DFT results

Within DD-r²SCAN, the complex formed by Mg incorporated on the Al sublattice and Ti incorporated on the Al sublattice in AlN (aluminum nitride) (charge-state-specific ground-state geometry) (remark: not checked against measurements) is found to have a transition level above valence band (+1/0) of 0.69 eV, a pressure coefficient of the transition level's height above the valence band (+1/0) of -6 meV/GPa and a pressure coefficient of the transition level's depth below the conduction band (+1/0) of 49 meV/GPa.
Within HSE06, the complex formed by B incorporated on the Si sublattice and P incorporated on the Si sublattice in alpha-quartz SiO2 (total spin moment of 1 μB in the -1 charge state and 0 μB in the -2 charge state, with a metastable structure in the -1 charge state) (remark: one charge is never the lowest (negative U); the pair isn't bound at some charges) is found to have a transition level above valence band (-1/-2) of 5.83 eV and a transition level below conduction band (-1/-2) of 2.00 eV.